Computed values

TiNb₃Co₈ [#115] was studied in PET-OMat-S (machine-learned potential), where its bulk elastic modulus equals 200 GPa.
Within MACE-MPA-0 (machine-learned potential), W₃Ag [#166] is found to have a bulk elastic modulus of 254 GPa.
TaNb4C5 [C2/m] was studied in PET-OMat-S (machine-learned potential), where its bulk elastic modulus equals 290 GPa.
Within SevenNet-0 (machine-learned potential), CaVS₃ [#99] (remark: doubtful: it relaxed to a cell whose proportions differ from the given one's by over 8%) is found to have a bulk elastic modulus of 42 GPa.
Sn₂GeSi₃N₈ [#6] was studied in SevenNet-l3i5 (machine-learned potential), where its bulk elastic modulus equals 144 GPa.
Within PET-MAD-S 1.6+D3(BJ) (machine-learned potential), Mg₄HgTe₅ [#44] is found to have a bulk elastic modulus of 37 GPa.
Within PBEsol, Cd4Mg2SeS5 [P3m1] is found to have a bulk elastic modulus of 58 GPa.
NiBr₂ [#166] was studied in LDA, where its bulk elastic modulus equals 34 GPa. In the lab, it shows a bulk modulus of 26.8 GPa.
FeCoPtMn [#47] was studied in SevenNet-0 (machine-learned potential) (remark: not the ground state), where its bulk elastic modulus equals 204 GPa.
SmLa [P4/mmm] was studied in SevenNet-0 (machine-learned potential), where its bulk elastic modulus equals 30 GPa.
Within PET-OMAD-S (machine-learned potential), Al₂PAs [#160] is found to have a bulk elastic modulus of 76 GPa.
Within r²SCAN, B1 TaC is found to have a bulk elastic modulus of 341 GPa. Measurements on it find a bulk modulus of 330 GPa (298 K, isothermal).
Nb₃Te₅Se [#8] was studied in PET-OMat-S (machine-learned potential), where its bulk elastic modulus equals 61 GPa.
Ag₂TaNbO₆ [#148] was studied in SevenNet-l3i5 (machine-learned potential), where its bulk elastic modulus equals 167 GPa.
WGeSi [C2/m] was studied in PET-OMAD-S (machine-learned potential), where its bulk elastic modulus equals 200 GPa.
Within PBEsol, MoAg [#65] is found to have a bulk elastic modulus of 196 GPa.
K [#229] was studied in r²SCAN, where its bulk elastic modulus equals 4 GPa. When it is measured, the bulk modulus is 3.2 GPa (bcc, 298 K).
Within PBEsol, cubic VN is found to have a bulk elastic modulus of 345 GPa. Experiment gives VN (B1, Fm-3m) a bulk modulus of 268 GPa (film on MgO substrate, may not reflect bulk value).
Within PET-OMAD-S+D3(BJ) (machine-learned potential), Zn₅Se₂Te₃ [#119] is found to have a bulk elastic modulus of 58 GPa.
Within PBEsol, NaLaZr2O6 [P4/mmm] is found to have a bulk elastic modulus of 168 GPa.
BaSnO₂ [#99] was studied in PET-OMat-S (machine-learned potential), where its bulk elastic modulus equals 45 GPa.
Within PET-OMat-S (machine-learned potential), In₂AsSb [#115] is found to have a bulk elastic modulus of 44 GPa.
Within MACE-MPA-0+D3(BJ) (machine-learned potential), MgZn2Se3 [P3m1] is found to have a bulk elastic modulus of 59 GPa.
2H-AlP was studied in CHGNet 0.3.0 (machine-learned potential), where its bulk elastic modulus equals 82 GPa. When AlP (F-43m) is measured, the bulk modulus is 95 GPa.